First-principles data

1. TiTa₂Ru₆Al₃ (P3̄m1), W_{Ta} center, 12.5% W: DFT (PBEsol) near-Fermi-level density of states (DOS, window half-width ≈ 0.4 eV) 0.438 states/eV per atom
2. ScSbTe₃ (Pnma): PET-OMat-S (machine-learned potential) formation energy per atom -0.66 eV per atom
3. Cu₆Zn₅Ge (P2/m), Co_{Cu} center (next to 4 Cu, 2 Ge and 6 Zn), 1 in 12: DFT (PBEsol) (remark: doubtful: it relaxed to a cell whose proportions differ from the given one's by over 8%) substitution energy -0.02 eV
4. Y₂Zn₃Ge (Fmmm), neutral V_{Y} center (next to 4 Ge and 8 Zn), 36-atom cell: r2SCAN meta-GGA average displacement of first-nearest-neighbor atoms away from the defect site -0.018 angstrom, max. displacement of host atoms 0.094 angstrom